InCuYTbC (space group Pmmm, orthorhombic), superlattice with a 1 + 1 repeat
functional: DFT (r2SCAN)
calculated VBM–CBM gap: 0.00 eV

IrRuLaAsSi (space group P4mm, tetragonal), superlattice with a 2 + 2 repeat
functional: hybrid DFT (HSE06)
calculated VBM–CBM gap: 0.00 eV